{"compound": "tetragonal Ru4CuAl5", "space_group": "No. 123", "system": "[100] axis strained uniaxially by -3%", "method": "r²SCAN", "density of states within about 0.2 eV of the Fermi energy [states/eV per atom]": 0.550, "strain energy [meV atom⁻¹]": 8.772, "σ (uniaxial, tension positive) [GPa]": -7.327}
{"compound": "trigonal Sr3MgFe2O9", "space_group": "No. 164", "system": "keeping the Ba3MgFe2O9 lattice", "method": "HSE", "calculated energy gap [eV]": 0.93}